Computed values

- trigonal Ga5Al3Se8 in P3m1, trigonal: DFT-LDA formation energy from the elements -0.61 eV atom⁻¹
- orthorhombic Pb3ZrTi2O9 in Cmmm, orthorhombic: r²SCAN formation energy from the elements -2.56 eV atom⁻¹
- Mo3Pt in Pm-3m: DFT-LDA formation energy from the elements -0.12 eV atom⁻¹
- hexagonal NbMoS2Se2 in P-6m2, hexagonal: PBE+D3(BJ) formation energy from the elements -0.93 eV atom⁻¹
- orthorhombic Mg3Cd3Sn2O8 in Pmm2, orthorhombic: GGA-PBE formation energy from the elements -1.50 eV atom⁻¹
- TiSSe, sheet: WC (remark: doubtful: it includes the strain energy of another functional's geometry) formation energy from the elements -1.29 eV atom⁻¹
- orthorhombic Cd4Se3Te in Pmm2, orthorhombic: GGA-PBEsol formation energy from the elements -0.51 eV atom⁻¹
- monoclinic KCrAs2O7 in C2, monoclinic: GGA-PBE formation energy from the elements -1.42 eV atom⁻¹